DFT results

[DFT-HSE06] CaGeO3 (R-3): energy of formation = -2.30 eV/atom; vs expt.: CaGeO3 (triclinic, P-1): formation enthalpy = -1285.3 kJ/mol (298 K)
[DFT-r2SCAN] froodite (PdBi2): energy of formation = -0.20 eV/atom